DFT results

r2SCAN run on amorphous InGaZnO4 of low density (4.75 g/cm³), In atom (bonded to 5 O at 2.05 to 2.24 Å) (the lower in coupling of 2 such), defect-free, quenched sample 3 (remark: such values missed their lab check, which had only other elements; a learned potential made the glass) finished: ¹¹⁵In quadrupolar coupling constant C_Q = -212 MHz, asymmetry parameter of the nuclear quadrupole interaction = 0.63
r2SCAN run on amorphous In-Ga-Zn-O (In:Ga:Zn = 4:1:1), In atom (bonded to 6 O at 2.14 to 2.28 Å), quenched sample no. 4, free of defects (remark: such values missed their lab check, which had only other elements; a learned potential made the glass; the sign means little, as η is near 1) finished: ¹¹⁵In quadrupolar coupling constant C_Q = -159 MHz, asymmetry parameter of the nuclear quadrupole interaction = 0.95
HSE06 on r2SCAN geometries run on amorphous In-Ga-Zn-O (In:Ga:Zn = 2:1:1), In atom (bonded to 6 O at 2.09 to 2.40 Å), quenched sample no. 3, free of defects (remark: such values missed their lab check, which had only other elements; a learned potential made the glass) finished: ¹¹⁵In quadrupolar coupling constant C_Q = 255 MHz
LAK on r2SCAN geometries run on amorphous In-Ga oxide (In:Ga = 3:1), In atom (bonded to 6 O at 2.09 to 2.30 Å), defect-free, quenched sample 1 (remark: such values missed their lab check, which had only other elements; a learned potential made the glass) finished: ¹¹⁵In quadrupolar coupling constant C_Q = 119 MHz
r2SCAN run on amorphous In-Ga-Zn-O (In:Ga:Zn = 10:1:1), In atom (bonded to 5 O at 2.09 to 2.25 Å), quenched sample no. 4, free of defects (remark: such values missed their lab check, which had only other elements; a learned potential made the glass) finished: ¹¹⁵In quadrupolar coupling constant C_Q = 345 MHz, asymmetry parameter of the nuclear quadrupole interaction = 0.50
r2SCAN run on amorphous InZnO_x (In/Zn = 2/1), In atom (bonded to 6 O; 3.70 Å from the defect) at an O vacancy (charge 0; the missing O was bonded to 2 In and 2 Zn; nearest metals In at 1.7 Å, Zn at 2.2 Å, In at 2.4 Å, Zn at 2.6 Å and Zn at 3.3 Å) (remark: such values missed their lab check, which had only other elements; a learned potential made the glass) finished: ¹¹⁵In quadrupolar coupling constant C_Q = -201 MHz, asymmetry parameter of the nuclear quadrupole interaction = 0.41
r2SCAN run on amorphous In-Ga-Zn-O (In:Ga:Zn = 1:1:2), In atom (bonded to 6 O; 3.66 Å from the defect) at an O vacancy holding two H (charge 0; as two H on metals; the missing O was bonded to 1 In, 1 Ga and 2 Zn; nearest metals In at 1.9 Å, Zn at 2.4 Å, Zn at 2.4 Å, Ga at 2.7 Å and Zn at 3.4 Å) (remark: such values missed their lab check, which had only other elements; a learned potential made the glass; includes a lasting rearrangement of the glass) finished: ¹¹⁵In quadrupolar coupling constant C_Q = 230 MHz, asymmetry parameter of the nuclear quadrupole interaction = 0.50
r2SCAN with semicore states run on amorphous In-Ga-Zn-O (In:Ga:Zn = 5:1:6), In atom (bonded to 6 O at 2.08 to 2.24 Å), quenched sample no. 3, free of defects (remark: such values missed their lab check, which had only other elements; a learned potential made the glass) finished: ¹¹⁵In quadrupolar coupling constant C_Q = -93 MHz
r2SCAN with semicore states run on amorphous In-Ga-Zn-O (In:Ga:Zn = 1:3:2), In atom (bonded to 5 O at 2.08 to 2.18 Å), quenched sample no. 1, free of defects (remark: such values missed their lab check, which had only other elements; a learned potential made the glass) finished: ¹¹⁵In quadrupolar coupling constant C_Q = 174 MHz
r2SCAN run on amorphous InGaO_x (In/Ga = 1/1), In atom (bonded to 5 O; to 6 O without the defect; 2.20 Å from the defect) at an O vacancy (charge +2; the missing O was bonded to 2 In and 1 Ga; nearest metals In at 2.2 Å, In at 2.2 Å, Ga at 2.3 Å, Ga at 3.5 Å and Ga at 3.5 Å) (remark: such values missed their lab check, which had only other elements; a learned potential made the glass) finished: ¹¹⁵In quadrupolar coupling constant C_Q = 355 MHz, asymmetry parameter of the nuclear quadrupole interaction = 0.63
LAK on r2SCAN geometries run on amorphous In-Ga-Zn-O (In:Ga:Zn = 2:2:1), In atom (bonded to 4 O; 3.78 Å from the defect) at interstitial H (charge -1; as H on metal; nearest metals In at 1.7 Å, In at 3.1 Å, In at 3.2 Å, Ga at 3.4 Å and Ga at 3.5 Å) (remark: such values missed their lab check, which had only other elements; a learned potential made the glass; usually not the lowest form at this charge; includes a lasting rearrangement of the glass) finished: ¹¹⁵In quadrupolar coupling constant C_Q = 237 MHz
LAK on r2SCAN geometries run on amorphous In-Ga-Zn-O (In:Ga:Zn = 3:2:1), In atom (bonded to 6 O; 3.31 Å from the defect) at interstitial H (charge -1; as a hydroxyl; nearest metals Zn at 2.6 Å, Ga at 2.6 Å, In at 2.8 Å, Ga at 2.9 Å and Zn at 3.3 Å) (remark: such values missed their lab check, which had only other elements; a learned potential made the glass; metals trap two of the electrons, and in HSE06 such forms are almost never as stable as charge +1; includes a lasting rearrangement of the glass) finished: ¹¹⁵In quadrupolar coupling constant C_Q = -386 MHz
r2SCAN run on amorphous In-Ga-Zn oxide (In:Ga:Zn = 2:1:3), In atom (with a share of the trapped electrons; neighbours O at 2.19, 2.31, 2.38 and 2.46 Å; nearest metal Zn at 3.14 Å; 3.68 Å from the defect) at interstitial H (charge -1; as a hydroxyl; nearest metals In at 2.5 Å, Zn at 2.7 Å, In at 2.8 Å, In at 2.8 Å and In at 3.1 Å) (remark: such values missed their lab check, which had only other elements; a learned potential made the glass; it may ionize in a larger cell; metals trap two of the electrons, and in HSE06 such forms are almost never as stable as charge +1; includes a lasting rearrangement of the glass) finished: ¹¹⁵In quadrupolar coupling constant C_Q = -160 MHz, asymmetry parameter of the nuclear quadrupole interaction = 0.85
r2SCAN run on glassy In2O3, In atom (bonded to 5 O; 3.00 Å from the defect) at an O vacancy (charge 0; the missing O was bonded to 4 In; nearest metals In at 1.8 Å, In at 2.0 Å, In at 2.6 Å, In at 3.0 Å and In at 3.7 Å) (remark: such values missed their lab check, which had only other elements; a learned potential made the glass; it may ionize in a larger cell) finished: ¹¹⁵In quadrupolar coupling constant C_Q = 306 MHz, asymmetry parameter of the nuclear quadrupole interaction = 0.46
r2SCAN run on amorphous In-Zn oxide (In:Zn = 1:1), In atom (bonded to 6 O at 2.12 to 2.55 Å), defect-free, quenched sample 4 (remark: such values missed their lab check, which had only other elements; a learned potential made the glass) finished: ¹¹⁵In quadrupolar coupling constant C_Q = -165 MHz, asymmetry parameter of the nuclear quadrupole interaction = 0.77
LAK on r2SCAN geometries run on amorphous In-Ga-Zn-O (In:Ga:Zn = 1:2:1), In atom (bonded to 6 O; 3.65 Å from the defect) at an O vacancy holding one H (charge -1; as H on metal; the missing O was bonded to 1 In and 2 Ga; nearest metals In at 1.6 Å, Ga at 1.7 Å, Ga at 2.0 Å, Zn at 3.4 Å and In at 3.8 Å) (remark: such values missed their lab check, which had only other elements; a learned potential made the glass; metals trap two of the electrons, and in HSE06 such forms are almost never as stable as charge +1) finished: ¹¹⁵In quadrupolar coupling constant C_Q = 199 MHz